DFT results

Formula & Case & Theory & Remark & Activation barrier from reactants adsorbed at infinite separation [eV] \\
\hline
the reaction Rh(CH2CHCH2)3* + O* → Rh(CH2CHCH2)2* + CH2CHCH2O* on Rh(111) precovered with 10.2 O per nm² & 1.57 nm² cell & rev-vdW-DF2 & this method missed its lab check on clean surfaces' barriers; only an estimate, as no saddle converged & 1.09 \\